Computed values

Pb2TeS (space group R-3m), (11-20) surface, 6.7 Å film by revPBE (remark: doubtful: it includes the strain energy of another functional's geometry) => E_surf 0.37 J m-2
InGaSbAs (112̄0) surface (space group P3m1), film thickness 8.5 Å by PBEsol (remark: doubtful: it includes the strain energy of another functional's geometry) => E_surf 0.32 J m-2